PtPd3P (C2/m) by rev-vdW-DF2 -> density of states N(E) averaged over approximately EF ± 0.2 eV 0.467 states/eV per atom